Computed values

* Zr2TaSe4Te2 [C2/m]: PET-OMAD-S (machine-learned potential) formation energy -0.99 eV per atom
* Sc4Ru3Ir [Im-3m]: LDA (VWN) density of states within about 0.4 eV of the Fermi level 0.768 states/eV per atom
* MgHgCd2SSe3 [Pm]: GGA-PBEsol longitudinal speed of sound in a polycrystal 3.594 km/s, transverse speed of sound in a polycrystal 1.636 km/s, elastic Debye temperature 183.3 K
* Bi3Zn4Ba2P [C222], (001) in-plane biaxial strain of +3%: optB88-vdW (remark: doubtful) density of states within about 0.2 eV of the Fermi level 0.260 states/eV per atom